| crystal | symmetry | theory | ΔHf [eV per atom] |
|---|---|---|---|
| CsErZnSe3 | Cmcm | HSEsol | -1.62 |